Q: What does PBEsol against the same mixture relaxed again give for PbGe24Si11O72 (P2, No. 3) (compare: mixture)?
A: The energy in PBEsol above the mixture of its competing phases is 96 meV per atom.

Task: estimate the PBEsol against the same mixture result for Hf2GeSi3 (Pmmn, No. 59) (compare: mixture).
Answer: energy in PBEsol above the mixture of its competing phases -35 meV per atom